First-principles data

Task: estimate the HSE06@PBE result for a neutral sulfur-site vacancy (next to 3 Sn) in HfSnS4 [P-3m1] (24-atom supercell).
Answer: computed largest gap near E_F 1.286 eV and computed HOMO-LUMO energy gap ΔE_HL 1.286 eV

Task: estimate the HSE03 result for W2Se3Te [P3m1].
Answer: computed largest gap near E_F 1.167 eV and computed HOMO-LUMO energy gap ΔE_HL 1.167 eV